Simulation summary

DD-RSH-CAM predicts that a scandium atom occupying a boron lattice site in zinc blende BP has a distance from the Sc atom to its nearest neighbour, P (charge +2) of 2.32 Å, a displacement of the Sc atom from the lattice site (charge +2) of 0.82 Å, a distance from the Sc atom to its nearest neighbour, P (charge +1) of 2.33 Å, a displacement of the Sc atom from the lattice site (charge +1) of 0.74 Å, a distance from the Sc atom to its nearest neighbour, P (charge 0) of 2.27 Å and a displacement of the Sc atom from the lattice site (charge 0) of 0.94 Å.